HSE06@PBE predicts that a (11-20)-oriented surface of BiNaF4 (R-3m) (8.0 Å thick film) has a theoretical minimum direct band gap of 5.850 eV. DFT-PBEsol gives a (010)-oriented surface of marcasite-type OsP2 (8.8 Å thick film) (remark: doubtful: the gap is so narrow that the bands may be crossed or inverted) a theoretical minimum direct band gap of 0.501 eV. DFT (LDA) predicts that Bi_Te in Sn2S2SeTe (P3m1) (at a (0001) biaxial strain of -0.75% (ordered structure's axes), site fraction 1/4) (remark: doubtful: it includes the strain energy of another functional's geometry) has a substitution energy E_sub of 0.0 eV. DFT-PBE predicts that a film with its surfaces parallel to the (10-10) planes of GaTa2C (thickness ≈ 8 Å, indices referred to the ordered cell) has a theoretical energy gap of 0.0 eV. DFT-PBEsol gives a (110)-oriented surface of B2 RuAl (Pm-3m) (6.4 Å thick film) (remark: doubtful: it includes the strain energy of another functional's geometry) an E_surf of 2.5 J/m2. DFT-HSE06 gives neutral v_S (site 1 of 4) in a sheet of Mo3S4Te2 (27 atoms/cell) a theoretical largest gap near E_F of 1.586 eV and a theoretical energy gap between occupied and unoccupied states of 1.586 eV. DFT-PBE gives a nanosheet of 2H-SnS2 (1L nanosheet) a theoretical energy gap of 1.6 eV. In experiments on SnS2 (P-3m1), the band gap is 2.27 eV (monolayer). DFT-PBEsol predicts that a (010)-oriented surface of In4P3As (Cm) (10.5 Å thick film) has a VBM depth below vacuum of 5.2 eV. PET-MAD-S 1.6 (machine-learned potential) gives a (010)-oriented surface of Sb4S3Te3 (C2/m) (4.1 Å thick film) an E_surf of 0.1 J/m2. DFT-r2SCAN predicts that the (10-10) surface of wurtzite ZnSe (P63mc) (3.5 Å film) has a VBM depth below vacuum of 6.0 eV. In experiments on ZnSe (F-43m), the ionisation energy is 6.82 eV (vacuum-cleaved surface). DFT-PBEsol predicts that a (10-10)-oriented surface of NbSiC2 (P63mc) (13.9 Å thick film) has an E_surf of 1.6 J/m2. DFT-PBEsol predicts that K2PO3F (Pnma) has an effective mass of electrons of 0.52 m₀. DFT-PBEsol predicts that Zn_Ga (site 2 of 4) in Ga4N3P (P3m1) (site fraction 1/16) has a N(E) within ~0.4 eV of E_F of 0.055 states/eV per atom. DFT-PBEsol gives a film with its surfaces parallel to the (010) planes of PtGe (approximately 7 Å thick, with Co on the outermost Pt sites) an electron work function of 4.6 eV. PBE+D3(BJ) predicts that α-NaS (P-62m) (remark: doubtful: it includes the strain energy of another functional's geometry) has a formation energy from the elements of -1.0 eV per atom. Experimentally, it has a formation enthalpy of -397 kJ/mol for Na2S2 (298 K). DFT-r2SCAN gives a (11-20)-oriented surface of AgSrAs (P63/mmc) (6.7 Å thick film) a theoretical minimum direct band gap of 0.164 eV. DFT (LDA) gives Sc3GaBAl3N8 (Pm) an effective mass of electrons of 0.33 m₀. DFT-PBEsol predicts that a (010)-oriented surface of Ta2O5 (Cmmm) (19.7 Å thick film) has a conduction band minimum below the vacuum level of 4.8 eV. In experiments on Ta2O5 (phase not stated), the electron affinity is 3.2 eV. WC predicts that a (110)-oriented surface of TlCuSe2 (I-42d) (4.1 Å thick film) has an E_surf of 0.3 J/m2. DFT-PBEsol gives Al8C3SiGe2 (Cm) (remark: doubtful: it includes the strain energy of another functional's geometry) an Al8C3Si3–Al8C3Ge3 mixing energy (Cm endmembers as reference) of -3.319 meV/atom. DFT-r2SCAN predicts that C54-TiSi2 has a N(E) within ~0.4 eV of E_F of 0.340 states/eV per atom. PBE+D3(BJ) gives a nanosheet of 1T-SnSSe (3-layer) (remark: doubtful) a VBM depth below vacuum of 6.3 eV. PBEsol+D3(BJ) predicts that a (11-20)-oriented surface of HgCdTe2 (P3m1) (4.6 Å thick film) has a conduction band minimum below the vacuum level of 3.1 eV. PET-OMat-S (machine-learned potential) predicts that InSc2N3 (Immm) has a cell volume per atom of 12 Å^3/atom.